Computed values

1. ordered In0.5Ga0.5As(100) in Pmn21, slab thickness = 6.2 Å: LAK electron affinity 4.47 eV
2. monoclinic NaOH(010), slab thickness = 5.1 Å: r2SCAN+D4 electron affinity 1.35 eV
3. ordered Ge0.5Si0.5O2(001) in P21/c, slab thickness = 9.4 Å: DFT-PBE electron affinity 4.53 eV
4. ordered Si0.5Sn0.5(010) in Amm2, H-passivated thin film, t = 10.7 Å: r2SCAN+D3(BJ) electron affinity 3.96 eV
5. Sc2PCl2I, atomically thin sheet: DFT-PBEsol electron affinity 3.77 eV
6. chalcopyrite Ga0.5Al0.5P(110), slab thickness = 9.6 Å: DFT-PBE electron affinity 4.48 eV
7. BaHCl in P4/nmm, (100) surface, 4.4 Å film: DFT-PBE electron affinity 1.68 eV
8. SnSO4 in Pnma, sheet, 1 layer: HSE06@PBE electron affinity 3.37 eV
9. TiGeO4 in Cmmm, (010) surface, 9.6 Å film: DFT-PBEsol electron affinity 6.73 eV
10. AlGaInAs3(010) in Imm2, slab thickness = 4.1 Å: DFT-PBEsol electron affinity 3.90 eV
11. zinc-blende AlSb(110), slab thickness = 17.4 Å: PBE+D3(BJ) electron affinity 3.99 eV; vs lab value: electron affinity 3.65 eV (single crystal, (110) face, photoelectric threshold minus gap)
12. HfZrO4 in Pc, (010) surface, 5.2 Å film: DFT-PBEsol electron affinity 3.46 eV